Cs2YbI2F2 (I4/mmm), (001) surface; r²SCAN+rVV10; surface energy 0.14 J/m2
Cu4RhZn (Cmmm, #65); r2SCAN; formation energy -0.11 eV/atom